compound  space group  method  result
Al1 Au1 Mg2 Se4  I-42m  r2SCAN+rVV10  average QTAIM charge of Mg 1.65 e; average QTAIM charge of Au 0.02 e; average QTAIM charge of Al 2.24 e; average QTAIM charge of Se -1.39 e
Au5 Pd4 Sc1  P-1  r2SCAN  average QTAIM charge of Sc 1.71 e; average QTAIM charge of Pd -0.13 e; average QTAIM charge of Au -0.24 e
Al6 Ge4 Pt1 Y2  R-3m  r2SCAN  elastic stiffness constant C11 167 GPa; elastic stiffness constant C12 59.4 GPa; elastic stiffness constant C13 48.1 GPa; elastic stiffness constant C33 155 GPa; elastic stiffness constant C44 54.6 GPa; elastic stiffness constant C14 11.2 GPa
Ga1 Mo1 Ti1 V1  F-43m  r2SCAN  elastic stiffness constant C11 215 GPa; elastic stiffness constant C12 135 GPa; elastic stiffness constant C44 93.7 GPa